Simulation summary

Compound  Space group  System  Functional  Remark  E_f [eV/atom]  measured
MgHfZrO5  No. 38  -  r2SCAN  doubtful: it includes the strain energy of another functional's geometry  -3.61  -
TlBiTe2  R-3m  -  MS2  doubtful: it includes the strain energy of another functional's geometry  -0.26  -
Bi4Se2S3Te  Cm  -  PBE  doubtful: it includes the strain energy of another functional's geometry  -0.29  -
Ga4ScAl3P8  No. 42  -  SCAN  doubtful: it includes the strain energy of another functional's geometry  -0.63  -
ordered Sn0.6Si0.2Ge0.2  No. 6  -  r2SCAN  -  0.10  -
ordered In0.5Ga0.5AlO3  No. 146  -  r2SCAN  doubtful: it includes the strain energy of another functional's geometry  -2.55  -
ordered NiSe0.5S0.5  No. 187  -  BLYP  doubtful: it includes the strain energy of another functional's geometry  -0.14  -
Ga6As2PSb3  No. 157  -  r2SCAN  doubtful: it includes the strain energy of another functional's geometry  -0.28  -
LaOs2Si2  No. 139  -  r2SCAN  -  -0.78  -
galena (PbS)  -  -  PBEsol  -  -0.59  formation enthalpy = -0.52 eV/atom (galena, 298 K)
Mn4Co2CuAuAl8  No. 69  -  PBEsol  -  -0.33  -
CsCl-type AlNi  -  -  LDA  doubtful: it includes the strain energy of another functional's geometry  -0.70  formation enthalpy = -120 kJ/mol (B2)
CsTlClI  No. 99  -  PBEsol  -  -1.35  -
LiNi2Sn  Fm-3m  -  PBE  -  -0.26  -
SrCaSn  No. 62  -  RPBE+D3  doubtful: it includes the strain energy of another functional's geometry  -0.64  -
ZnInGaTe4  No. 82  -  SevenNet-l3i5 (machine-learned potential)  -  -0.40  -
ordered Pt3Li3ZnSn0.5Ge0.5  No. 42  -  PBEsol  -  -0.42  -
Au3CuSn4  No. 12  -  PBE  -  -0.15  -
Sb4Se3Te3  Pm  -  PBE+D3  doubtful: it includes the strain energy of another functional's geometry  -0.18  -
SnGeSe2  P21/m  sheet, 1 layer  PET-OMAD-S (machine-learned potential)  doubtful: it includes the strain energy of another functional's geometry  -0.24  -
Ti2N2S  No. 36  -  PBEsol  -  -1.30  -
ordered Sn0.125Si0.375Ge0.5  No. 8  -  r2SCAN  -  0.06  -
Ti3Nb3Bi2  No. 155  -  SevenNet-0 (machine-learned potential)  -  -0.06  -
VGe2As  No. 160  free-standing 2D crystal, 1-layer-thick film  rev-vdW-DF2  -  0.22  -